formula & case & functional & remark & intra-adsorbate Si–H bond length [angstrom] & intra-adsorbate Si–Cl bond length [angstrom] \\
\hline
SiH3Cl adsorbed on Si-terminated CoSi2(111) precovered with 2.7 Me-amd per nm² & 1.49 nm² cell, Me-amd: N,N'-dimethylacetamidinate & rev-vdW-DF2 & the layer has a lower arrangement that the search missed & 1.48 & 2.14 \\